Relaxed structures from a DFT study of a Si dangling bond (backed by three C) near the interface of nitrided SiO2 on the polar faces of 4H-SiC

They can include metastable forms and reference structures, such as a clean host or a free molecule. Learned potentials proposed many of the starting structures, and made any amorphous part.

A reaction's end (C83FH4N13O63Si122), relaxed in r2SCAN:
286
Lattice="11.0972 0 0 -0.4268 11.089 0 -0.4669 -0.38 26.8402" pbc="T T T"
C 7.99 0.709 0.542
C 2.029 2.066 0.71
C 6.343 6.522 0.749
C 3.289 7.296 0.689
C 0.21 7.955 0.684
C 10.132 2.946 0.793
N 5.008 1.384 0.92
C 1.218 5.065 0.86
N 8.377 8.793 0.884
N 5.408 9.573 0.862
N 2.452 10.257 0.938
N 10.546 10.977 0.894
N 7.097 3.614 0.967
N 4.196 4.291 0.968
N 9.252 5.831 1.003
Si 7.106 10.014 1.25
Si 9.732 1.142 1.305
Si 6.684 1.909 1.347
Si 5.03 7.859 1.274
Si 1.996 8.557 1.328
Si 10.049 9.295 1.292
Si 1.579 0.331 1.356
Si 3.76 2.595 1.358
Si 0.766 3.339 1.421
Si 8.779 4.142 1.427
Si 5.844 4.784 1.43
Si 2.947 5.522 1.421
Si 8.051 7.083 1.399
Si 4.142 10.765 1.357
Si -0.156 6.256 1.462
C 1.58 0.384 3.246
C 9.686 1.14 3.21
C 6.712 1.863 3.239
C 4.996 7.779 3.193
C 1.995 8.503 3.225
C 10.128 9.245 3.207
C 7.131 10.035 3.181
C 4.144 10.739 3.245
C 3.715 2.598 3.255
C 0.748 3.34 3.288
C 8.834 4.094 3.295
C 5.858 4.834 3.297
C 2.885 5.57 3.29
C -0.117 6.293 3.313
C 7.982 7.063 3.274
Si 8.84 10.493 3.841
Si 6.279 0.146 3.873
Si 3.29 0.876 3.887
Si 0.302 1.611 3.88
Si 8.409 2.359 3.885
Si 5.429 3.096 3.894
Si 2.456 3.835 3.908
Si 10.55 4.567 3.918
Si 7.559 5.335 3.917
Si 4.586 6.069 3.9
Si 1.593 6.793 3.903
Si 9.692 7.545 3.901
Si 6.701 8.304 3.854
Si 3.713 9.012 3.858
Si 0.724 9.745 3.869
C 8.838 10.486 5.749
C 6.278 0.144 5.776
C 3.292 0.879 5.782
C 0.302 1.613 5.773
C 8.414 2.357 5.779
C 5.434 3.099 5.784
C 2.45 3.84 5.792
C 10.551 4.575 5.798
C 7.56 5.33 5.798
C 4.582 6.069 5.788
C 1.59 6.796 5.794
C 9.691 7.543 5.788
C 6.697 8.288 5.765
C 3.713 9.01 5.768
C 0.729 9.742 5.768
Si 1.584 0.376 6.392
Si 9.692 1.116 6.388
Si 6.709 1.865 6.41
Si 3.73 2.606 6.405
Si 0.738 3.341 6.402
Si 8.835 4.09 6.401
Si 5.854 4.83 6.415
Si 2.878 5.569 6.409
Si -0.126 6.31 6.405
Si 7.981 7.056 6.411
Si 4.997 7.79 6.411
Si 2.01 8.519 6.415
Si 10.12 9.264 6.404
Si 7.131 10.005 6.399
Si 4.143 10.735 6.405
C 1.586 0.372 8.275
C 9.692 1.111 8.269
C 6.708 1.869 8.301
C 3.735 2.61 8.286
C 0.738 3.343 8.285
C 8.83 4.095 8.275
C 5.85 4.828 8.305
C 2.88 5.569 8.29
C -0.131 6.315 8.283
C 7.983 7.052 8.306
C 4.995 7.784 8.304
C 2.008 8.518 8.315
C 10.121 9.267 8.3
C 7.129 10.001 8.296
C 4.142 10.734 8.305
Si -0.114 -0.099 8.929
Si 7.988 0.636 8.928
Si 4.999 1.373 8.934
Si 2.037 2.086 8.884
Si 10.096 2.844 8.862
Si 7.133 3.6 8.931
Si 4.146 4.334 8.943
Si 1.165 5.102 8.886
Si 9.269 5.812 8.928
Si 6.274 6.553 8.939
Si 0.294 8.029 8.946
Si 8.415 8.779 8.934
Si 5.422 9.502 8.94
Si 2.432 10.242 8.949
Si 3.29 7.286 8.951
C 2.046 2.076 10.747
C 10.088 2.843 10.713
C 1.166 5.114 10.749
C -0.107 -0.09 10.837
C 7.99 0.641 10.828
C 4.994 1.373 10.831
C 7.139 3.605 10.827
C 9.273 5.809 10.832
C 6.277 6.552 10.837
C 8.417 8.786 10.83
C 5.416 9.492 10.842
C 4.149 4.336 10.854
C 3.281 7.278 10.859
C 0.281 8.025 10.857
C 2.426 10.236 10.863
Si 0.734 3.341 11.152
Si 9.711 1.151 11.434
Si 6.701 1.881 11.44
Si 8.867 4.071 11.434
Si 7.991 7.056 11.439
Si 1.592 0.401 11.5
Si 3.707 2.607 11.461
Si 5.867 4.83 11.479
Si 2.846 5.548 11.488
Si -0.12 6.284 11.487
Si 4.987 7.759 11.489
Si 1.986 8.503 11.487
Si 10.12 9.287 11.476
Si 7.122 10.006 11.45
Si 4.142 10.733 11.461
C 0.736 3.335 12.877
C 9.727 1.178 13.336
C 6.685 1.892 13.311
C 7.993 7.071 13.309
C 7.112 10.011 13.338
C 3.69 2.619 13.373
C 8.903 4.058 13.352
C 5.905 4.84 13.398
C 2.826 5.512 13.426
C -0.128 6.261 13.445
C 4.97 7.73 13.412
C 1.97 8.493 13.373
C 10.114 9.319 13.39
C 4.139 10.72 13.353
C 1.594 0.423 13.495
Si 6.258 0.165 13.946
Si 0.361 1.846 13.902
Si 8.409 2.368 13.924
Si 2.215 3.745 13.892
Si -0.373 4.39 13.902
Si 7.665 5.339 13.929
Si 3.687 8.992 13.934
Si 8.804 10.561 13.942
Si 3.335 0.894 14.008
Si 5.423 3.136 13.991
Si 9.676 7.591 13.96
Si 6.685 8.273 13.967
Si 4.551 5.973 14.058
Si 1.569 6.741 14.083
Si 0.721 9.75 14.076
C 0.736 3.308 15.199
O 7.976 5.433 15.542
O 3.639 0.977 15.635
O 8.398 2.203 15.566
O 6.561 8.248 15.599
O 3.481 8.964 15.555
O 8.541 10.737 15.584
N 6.306 0.426 15.69
O 4.526 5.672 15.698
N 9.504 7.783 15.679
N 5.371 3.112 15.76
N 0.74 9.435 15.828
N 1.637 6.803 15.863
H 7.303 8.602 16.099
Si 7.924 0.772 16.196
Si 5.06 1.468 16.29
H 0.719 3.282 16.288
Si 2.142 8.444 16.302
Si 8.995 6.313 16.438
Si 5.027 4.508 16.729
O 10.371 5.449 16.705
Si -0.611 8.779 16.708
Si 0.622 6.262 17.182
O 6.125 5.198 17.709
O 0.04 7.69 17.732
O 7.922 0.881 17.775
O 8.235 6.776 17.756
O 2.608 8.404 17.826
O 9.748 9.686 17.831
O 4.917 1.524 17.907
O 3.935 3.957 17.877
Si 6.874 6.376 18.529
O 1.172 5.655 18.605
O 5.992 7.724 18.683
O 0.276 0.653 18.813
Si 4.004 2.567 18.765
O 2.514 1.985 18.944
H 3.726 5.253 19.089
Si 10.007 10.474 19.218
Si 7.624 0.404 19.283
O 2.062 10.415 19.343
O 6.03 10.367 19.334
Si 2.48 8.848 19.361
Si 1.72 0.733 19.552
Si 5.541 8.857 19.747
O 9.004 -0.229 19.794
F 3.853 5.865 19.79
O 7.441 5.825 19.932
Si 0.698 6.38 20.028
O 3.954 8.826 20.003
O 7.418 1.758 20.135
O 10.152 6.226 20.102
O 1.432 7.845 20.097
O 4.623 2.781 20.226
O -0.38 9.814 20.556
Si 8.813 5.54 20.744
O 8.932 3.911 20.866
O 6.235 8.462 21.145
O 1.424 0.865 21.153
Si 7.922 2.73 21.343
O 1.178 5.648 21.394
Si 5.132 2.623 21.75
Si 0.21 10.681 21.821
O 6.547 3.401 21.902
O 5.454 1.082 22.162
O 8.582 6.161 22.21
O 7.595 10.442 22.159
O 8.651 1.853 22.498
Si 6.61 9.217 22.505
O 10.528 0.062 22.763
O 3.983 3.12 22.754
O 1.262 9.914 22.79
Si 8.972 0.343 22.997
Si 1.297 5.787 22.993
O 5.314 9.816 23.257
O 2.35 6.928 23.436
Si 5.283 0.244 23.536
Si 7.735 6.623 23.485
O 7.346 8.178 23.455
O 1.834 4.38 23.553
O 6.403 5.718 23.657
O -0.094 6.135 23.732
O 3.719 0.234 23.861
Si 3.188 3.67 24.038
Si 2.037 10.365 24.149
O 8.627 0.023 24.565
O 4.592 7.327 24.692
O 6.138 0.874 24.782
O 4.207 4.688 24.776
Si 5.303 5.872 24.82
O 8.638 6.539 24.804
Si 2.994 7.531 24.781
O 2.574 9.066 24.922
O 1.507 0.138 25.117
O 2.653 2.541 25.068
Si 10.129 6.058 25.089
O -0.052 2.166 25.202
O 8.27 2.377 25.345
Si 7.603 0.873 25.509
O 9.984 4.475 25.457
Si 1.426 1.659 25.674
Si 9.736 2.918 25.815
O 2.527 6.71 26.112
O -0.287 7.153 26.115
O 6.137 5.871 26.2
H 0.795 4.691 26.61

A reaction's end (C83FH4N13O63Si122), relaxed in r2SCAN:
286
Lattice="11.0972 0 0 -0.4268 11.089 0 -0.4669 -0.38 26.8402" pbc="T T T"
C 7.991 0.703 0.55
C 2.033 2.059 0.714
C 3.291 7.286 0.694
C 0.213 7.946 0.685
C 10.137 2.938 0.799
C 6.346 6.512 0.751
N 5.011 1.375 0.925
C 1.222 5.056 0.864
N 8.38 8.784 0.886
N 5.412 9.564 0.866
N 2.456 10.248 0.941
N 10.549 10.969 0.897
N 7.101 3.605 0.973
N 4.199 4.282 0.971
N 9.256 5.821 1.005
Si 9.735 1.134 1.309
Si 5.034 7.85 1.277
Si 2 8.549 1.331
Si 10.052 9.287 1.294
Si 7.11 10.006 1.253
Si 1.583 0.323 1.358
Si 6.686 1.9 1.354
Si 3.764 2.586 1.361
Si 0.771 3.33 1.426
Si 8.783 4.133 1.431
Si 5.848 4.774 1.434
Si 2.951 5.512 1.425
Si 8.055 7.073 1.401
Si 4.145 10.755 1.361
Si -0.152 6.247 1.464
C 1.584 0.375 3.248
C 9.69 1.13 3.213
C 6.716 1.853 3.244
C 5 7.769 3.195
C 1.999 8.493 3.228
C 10.132 9.235 3.209
C 7.135 10.025 3.184
C 4.149 10.729 3.248
C 3.72 2.587 3.258
C 0.753 3.33 3.293
C 8.838 4.084 3.298
C 5.862 4.824 3.301
C 2.889 5.559 3.293
C -0.113 6.283 3.315
C 7.986 7.053 3.276
Si 8.844 10.483 3.844
Si 6.283 0.136 3.877
Si 3.294 0.865 3.889
Si 0.307 1.6 3.884
Si 8.414 2.349 3.889
Si 5.433 3.085 3.898
Si 2.46 3.824 3.911
Si 10.554 4.557 3.921
Si 7.563 5.324 3.919
Si 4.59 6.059 3.902
Si 1.598 6.782 3.905
Si 9.697 7.534 3.902
Si 6.706 8.293 3.857
Si 3.717 9.002 3.861
Si 0.728 9.735 3.871
C 6.283 0.132 5.779
C 3.297 0.867 5.784
C 0.307 1.601 5.776
C 8.419 2.345 5.782
C 5.439 3.087 5.787
C 2.455 3.828 5.795
C 10.556 4.563 5.8
C 7.565 5.319 5.801
C 4.587 6.057 5.791
C 1.595 6.785 5.795
C 9.696 7.531 5.79
C 6.703 8.277 5.767
C 3.718 8.998 5.769
C 0.734 9.731 5.77
C 8.843 10.474 5.752
Si 1.589 0.365 6.395
Si 9.697 1.104 6.391
Si 6.714 1.853 6.413
Si 3.735 2.594 6.408
Si 0.743 3.329 6.405
Si 8.84 4.078 6.403
Si 5.859 4.817 6.417
Si 2.883 5.556 6.41
Si -0.121 6.298 6.407
Si 7.987 7.044 6.413
Si 5.002 7.778 6.412
Si 2.014 8.508 6.416
Si 10.125 9.252 6.407
Si 7.136 9.992 6.401
Si 4.148 10.723 6.408
C 1.592 0.359 8.277
C 9.697 1.098 8.273
C 6.714 1.855 8.305
C 3.74 2.597 8.288
C 0.744 3.33 8.287
C 8.835 4.082 8.277
C 5.856 4.814 8.306
C 2.885 5.554 8.29
C -0.125 6.302 8.285
C 7.991 7.039 8.309
C 5.001 7.771 8.306
C 2.013 8.506 8.315
C 10.127 9.254 8.302
C 7.136 9.988 8.297
C 4.147 10.721 8.306
Si -0.108 -0.112 8.931
Si 7.994 0.621 8.933
Si 5.005 1.36 8.937
Si 2.042 2.073 8.886
Si 10.101 2.832 8.865
Si 7.139 3.585 8.934
Si 4.152 4.32 8.944
Si 1.171 5.088 8.888
Si 9.277 5.796 8.93
Si 6.281 6.538 8.937
Si 3.294 7.272 8.946
Si 0.3 8.015 8.947
Si 8.421 8.767 8.937
Si 5.429 9.49 8.941
Si 2.438 10.229 8.95
C 2.052 2.063 10.748
C 10.094 2.83 10.715
C -0.1 -0.103 10.837
C 7.995 0.624 10.835
C 5 1.359 10.833
C 7.146 3.588 10.831
C 1.171 5.099 10.751
C 9.281 5.789 10.835
C 6.286 6.536 10.832
C 8.425 8.772 10.835
C 5.424 9.479 10.843
C 4.156 4.322 10.854
C 3.283 7.262 10.85
C 0.288 8.01 10.858
C 2.432 10.222 10.863
Si 0.739 3.328 11.156
Si 9.718 1.139 11.436
Si 6.706 1.865 11.447
Si 8.872 4.052 11.447
Si 8.004 7.036 11.429
Si 1.598 0.389 11.501
Si 3.713 2.594 11.463
Si 5.875 4.814 11.479
Si 2.851 5.533 11.486
Si -0.113 6.269 11.492
Si 4.988 7.742 11.468
Si 1.994 8.488 11.484
Si 10.13 9.275 11.478
Si 7.13 9.991 11.461
Si 4.148 10.72 11.463
C 0.74 3.324 12.881
C 9.734 1.168 13.326
C 6.689 1.872 13.315
C 8.011 7.048 13.299
C 3.697 2.607 13.373
C 8.905 4.034 13.372
C 5.915 4.825 13.396
C 2.831 5.497 13.424
C 4.971 7.711 13.381
C 1.982 8.475 13.37
C 10.13 9.308 13.389
C 7.121 9.987 13.371
C 4.145 10.704 13.354
C 1.602 0.412 13.492
C -0.124 6.248 13.453
Si 0.363 1.832 13.903
Si 2.22 3.73 13.894
Si -0.371 4.374 13.911
Si 7.674 5.319 13.937
Si 6.692 8.229 13.888
Si 3.697 8.974 13.921
Si 6.26 0.155 13.963
Si 3.343 0.884 14.01
Si 8.409 2.335 13.955
Si 5.432 3.121 13.998
Si 4.557 5.952 14.049
Si 9.688 7.586 13.968
Si 8.832 10.559 13.956
Si 1.576 6.723 14.088
Si 0.741 9.738 14.068
C 0.741 3.296 15.203
O 7.973 5.457 15.55
F 6.602 8.055 15.486
O 3.643 0.971 15.634
O 8.372 2.137 15.578
O 3.53 8.904 15.55
O 8.642 10.781 15.582
N 6.292 0.401 15.7
O 4.54 5.678 15.69
N 9.52 7.798 15.688
N 5.379 3.111 15.76
N 0.789 9.421 15.815
N 1.645 6.781 15.871
Si 7.922 0.689 16.27
Si 5.062 1.471 16.301
H 0.726 3.269 16.293
Si 2.174 8.417 16.302
Si 8.98 6.343 16.454
Si 5.009 4.507 16.738
O 10.344 5.463 16.742
Si -0.561 8.788 16.7
H 6.306 9.362 16.995
H 7.781 9.004 17.082
Si 0.621 6.252 17.191
O 7.149 9.687 17.326
O 6.103 5.219 17.715
O 8.174 6.848 17.742
O 0.064 7.691 17.73
O 7.835 1.075 17.824
O 3.919 3.938 17.839
O 2.636 8.414 17.832
O 9.848 9.723 17.822
O 4.887 1.516 17.915
Si 6.842 6.391 18.545
O 1.169 5.654 18.618
Si 3.993 2.595 18.761
O 5.901 7.697 18.772
O 0.233 0.717 18.886
O 2.506 2.005 18.977
Si 9.99 10.501 19.23
Si 7.567 0.416 19.281
O 2.013 10.425 19.32
Si 2.448 8.867 19.363
O 5.911 10.439 19.48
Si 1.703 0.76 19.577
O 8.512 10.796 19.72
Si 5.496 8.889 19.818
O 7.442 5.82 19.924
Si 0.679 6.381 20.029
O 10.139 6.222 20.109
O 1.405 7.851 20.089
O 3.901 8.81 20.057
O 7.427 1.735 20.21
O 4.635 2.808 20.22
O -0.413 9.845 20.581
Si 8.801 5.539 20.758
O 8.924 3.917 20.906
O 1.45 0.86 21.188
O 6.211 8.465 21.197
Si 7.917 2.731 21.385
O 1.192 5.661 21.392
Si 5.126 2.629 21.748
Si 0.207 10.691 21.845
O 6.538 3.409 21.931
O 5.438 1.092 22.178
O 8.567 6.191 22.209
O 7.628 10.441 22.169
Si 6.626 9.236 22.538
O 8.652 1.87 22.551
O 3.965 3.132 22.739
O 10.539 0.091 22.797
O 1.251 9.902 22.806
Si 8.979 0.354 23.024
Si 1.291 5.789 22.996
O 5.339 9.841 23.296
O 2.349 6.925 23.442
Si 7.731 6.635 23.497
O 7.357 8.193 23.49
Si 5.28 0.262 23.556
O 1.822 4.381 23.557
O 6.395 5.732 23.655
O -0.103 6.138 23.726
O 3.715 0.227 23.874
Si 3.18 3.669 24.034
Si 2.033 10.357 24.16
O 8.615 0.02 24.585
O 4.589 7.326 24.702
O 6.129 0.902 24.802
O 4.202 4.686 24.77
Si 5.298 5.869 24.823
O 8.634 6.521 24.813
Si 2.991 7.525 24.791
O 2.569 9.059 24.935
O 1.505 0.131 25.129
O 2.65 2.538 25.065
Si 10.129 6.052 25.091
O -0.052 2.158 25.207
O 8.27 2.38 25.36
Si 7.596 0.88 25.524
O 9.997 4.47 25.46
Si 1.427 1.654 25.678
Si 9.74 2.914 25.822
O 2.526 6.698 26.118
O -0.285 7.147 26.115
O 6.134 5.859 26.201
H 0.8 4.681 26.614

A reaction's end (C83FH4N13O63Si122), relaxed in r2SCAN:
286
Lattice="11.0972 0 0 -0.4268 11.089 0 -0.4669 -0.38 26.8402" pbc="T T T"
C 7.978 0.702 0.547
C 2.025 2.058 0.707
C 6.339 6.514 0.749
C 3.285 7.289 0.689
C 0.207 7.944 0.674
C 10.128 2.936 0.789
N 4.999 1.375 0.92
C 1.212 5.056 0.858
N 8.368 8.784 0.88
N 5.4 9.565 0.861
N 2.444 10.247 0.934
N 10.537 10.969 0.889
N 7.09 3.605 0.963
N 4.188 4.282 0.966
N 9.245 5.822 0.999
Si 7.097 10.006 1.249
Si 9.724 1.133 1.303
Si 6.673 1.901 1.349
Si 5.024 7.852 1.274
Si 1.989 8.549 1.325
Si 10.041 9.286 1.284
Si 1.571 0.323 1.351
Si 3.752 2.587 1.357
Si 0.761 3.329 1.418
Si 8.773 4.133 1.421
Si 5.837 4.775 1.427
Si 2.94 5.514 1.419
Si 8.045 7.074 1.398
Si 4.133 10.756 1.355
Si -0.163 6.247 1.456
C 1.57 0.377 3.242
C 9.676 1.132 3.207
C 6.701 1.856 3.238
C 4.987 7.771 3.192
C 1.985 8.495 3.222
C 10.118 9.236 3.2
C 7.121 10.026 3.179
C 4.134 10.731 3.243
C 3.705 2.59 3.253
C 0.738 3.332 3.285
C 8.824 4.086 3.289
C 5.848 4.827 3.294
C 2.875 5.563 3.287
C -0.127 6.286 3.308
C 7.973 7.055 3.272
Si 8.829 10.484 3.837
Si 6.268 0.138 3.871
Si 3.278 0.868 3.883
Si 0.292 1.603 3.877
Si 8.399 2.351 3.882
Si 5.418 3.088 3.892
Si 2.445 3.828 3.905
Si 10.539 4.559 3.913
Si 7.549 5.326 3.913
Si 4.575 6.061 3.897
Si 1.583 6.785 3.899
Si 9.682 7.536 3.897
Si 6.691 8.295 3.853
Si 3.702 9.004 3.856
Si 0.713 9.737 3.864
C 8.825 10.478 5.745
C 6.264 0.136 5.772
C 3.279 0.872 5.778
C 0.288 1.606 5.769
C 8.401 2.35 5.776
C 5.421 3.092 5.782
C 2.436 3.833 5.789
C 10.537 4.567 5.793
C 7.546 5.322 5.795
C 4.569 6.061 5.785
C 1.576 6.789 5.79
C 9.677 7.535 5.784
C 6.684 8.28 5.762
C 3.7 9.002 5.764
C 0.715 9.735 5.763
Si 1.569 0.369 6.388
Si 9.677 1.108 6.383
Si 6.695 1.858 6.406
Si 3.715 2.599 6.402
Si 0.724 3.334 6.399
Si 8.822 4.083 6.398
Si 5.84 4.822 6.413
Si 2.864 5.562 6.406
Si -0.14 6.302 6.401
Si 7.967 7.047 6.409
Si 4.982 7.782 6.408
Si 1.995 8.512 6.411
Si 10.105 9.257 6.4
Si 7.116 9.997 6.395
Si 4.129 10.728 6.402
C 1.569 0.366 8.269
C 9.674 1.103 8.264
C 6.693 1.862 8.297
C 3.718 2.604 8.281
C 0.721 3.337 8.281
C 8.814 4.089 8.273
C 5.833 4.821 8.303
C 2.862 5.562 8.287
C -0.149 6.308 8.279
C 7.965 7.043 8.304
C 4.977 7.777 8.301
C 1.99 8.511 8.31
C 10.102 9.259 8.296
C 7.111 9.994 8.291
C 4.125 10.728 8.3
Si -0.132 -0.106 8.924
Si 7.971 0.627 8.926
Si 4.983 1.368 8.929
Si 2.02 2.08 8.879
Si 10.079 2.836 8.858
Si 7.117 3.591 8.928
Si 4.128 4.327 8.941
Si 1.147 5.096 8.883
Si 9.252 5.805 8.927
Si 6.255 6.546 8.938
Si 3.271 7.28 8.947
Si 0.275 8.021 8.94
Si 8.394 8.77 8.929
Si 5.404 9.495 8.936
Si 2.414 10.237 8.942
C 2.029 2.071 10.741
C 10.07 2.833 10.708
C 1.144 5.109 10.745
C -0.128 -0.098 10.83
C 7.97 0.631 10.827
C 4.976 1.372 10.824
C 7.122 3.596 10.823
C 9.253 5.803 10.836
C 6.252 6.545 10.838
C 0.258 8.019 10.849
C 8.39 8.776 10.823
C 5.393 9.485 10.839
C 4.128 4.332 10.852
C 3.257 7.273 10.855
C 2.406 10.233 10.852
Si 0.715 3.335 11.146
Si 9.691 1.141 11.431
Si 6.683 1.873 11.44
Si 8.851 4.06 11.432
Si 7.965 7.047 11.436
Si 7.098 9.996 11.449
Si 4.122 10.735 11.449
Si 1.573 0.397 11.491
Si 3.688 2.604 11.461
Si 5.849 4.818 11.474
Si 2.821 5.544 11.486
Si -0.137 6.28 11.491
Si 4.959 7.754 11.49
Si 1.961 8.501 11.475
Si 10.091 9.279 11.461
C 0.716 3.33 12.871
C 9.706 1.166 13.333
C 6.669 1.881 13.312
C 8.889 4.044 13.347
C 7.96 7.06 13.311
C 7.081 9.996 13.344
C 4.119 10.73 13.333
C 3.672 2.618 13.374
C 5.891 4.825 13.388
C 2.795 5.511 13.423
C 4.928 7.727 13.428
C 1.936 8.501 13.354
C 10.072 9.308 13.365
C 1.572 0.42 13.479
C -0.143 6.262 13.461
Si 6.233 0.159 13.949
Si 0.343 1.838 13.893
Si 8.391 2.355 13.927
Si 2.194 3.739 13.889
Si -0.386 4.382 13.903
Si 7.649 5.319 13.921
Si 3.641 9.018 13.915
Si 8.777 10.55 13.937
Si 3.314 0.894 14.007
Si 5.41 3.123 14.005
Si 4.525 5.942 14.045
Si 9.644 7.584 13.956
Si 6.647 8.258 13.958
Si 0.666 9.754 14.043
Si 1.563 6.766 14.095
C 0.722 3.286 15.191
O 7.994 5.397 15.531
O 3.387 9.123 15.523
O 3.622 0.982 15.632
O 8.384 2.177 15.569
O 6.508 8.222 15.619
O 8.52 10.713 15.582
N 6.285 0.401 15.697
O 4.509 5.581 15.658
N 9.442 7.763 15.677
N 5.388 3.087 15.772
N 0.625 9.46 15.776
N 1.675 6.897 15.882
H 7.3 8.493 16.103
Si 7.904 0.748 16.204
Si 5.043 1.455 16.308
H 0.708 3.259 16.279
Si 2.071 8.585 16.297
Si 9.056 6.242 16.408
O 10.471 5.429 16.61
H 5.149 7.842 16.632
Si 10.421 8.77 16.699
Si 5.019 4.484 16.752
Si 0.662 6.292 17.166
F 4.462 7.572 17.222
O 6.128 5.216 17.704
O -0.012 7.674 17.714
O 7.913 0.852 17.784
O 8.383 6.581 17.799
O 2.302 8.893 17.834
O 4.894 1.486 17.928
O 3.949 3.913 17.873
O 9.68 9.65 17.851
O 1.212 5.689 18.589
Si 7.006 6.266 18.563
O 0.532 0.434 18.74
Si 4.046 2.581 18.808
O 6.371 7.725 18.815
O 2.575 1.996 19.127
Si 10.097 10.427 19.21
Si 7.72 0.42 19.323
Si 2.535 8.926 19.411
O 6.177 10.33 19.433
Si 1.81 0.715 19.706
O 9.172 -0.065 19.808
O 4.072 8.64 19.768
Si 5.666 8.81 19.772
O 2.306 10.475 19.837
O 7.516 5.621 19.944
Si 0.751 6.388 20.024
O 10.21 6.204 20.143
O 1.528 7.833 20.086
O 7.48 1.78 20.162
O 4.75 2.828 20.235
O -0.355 9.731 20.565
Si 8.889 5.489 20.795
O 9.058 3.875 21.008
O 1.22 0.907 21.221
O 6.116 8.411 21.266
Si 8.004 2.7 21.404
O 1.262 5.651 21.38
Si 5.208 2.62 21.768
Si 0.169 10.617 21.852
O 6.633 3.37 21.978
O 7.561 10.397 22.132
O 5.488 1.068 22.172
O 8.588 6.211 22.201
O 8.719 1.775 22.528
Si 6.574 9.201 22.575
O 10.485 -0.143 22.846
O 4.04 3.116 22.759
O 1.289 9.9 22.782
Si 8.95 0.252 23.018
Si 1.331 5.776 22.986
O 2.362 6.932 23.442
O 5.321 9.835 23.365
O 1.875 4.369 23.535
Si 7.746 6.628 23.495
O 7.348 8.181 23.517
Si 5.279 0.27 23.567
O 6.416 5.714 23.655
O -0.073 6.101 23.714
O 3.708 0.26 23.843
Si 3.22 3.654 24.036
Si 2.048 10.365 24.142
O 8.542 -0.04 24.574
O 4.606 7.317 24.689
O 6.103 0.932 24.816
O 4.226 4.676 24.786
Si 5.318 5.863 24.821
O 8.66 6.514 24.801
Si 3.01 7.535 24.784
O 2.609 9.076 24.918
O 1.514 0.127 25.117
O 2.663 2.532 25.064
Si 10.151 6.036 25.078
O -0.045 2.147 25.196
O 8.285 2.349 25.333
Si 7.578 0.869 25.52
O 9.998 4.456 25.451
Si 1.434 1.649 25.67
Si 9.744 2.899 25.809
O 2.533 6.712 26.109
O -0.273 7.135 26.105
O 6.15 5.869 26.201
H 0.792 4.679 26.608
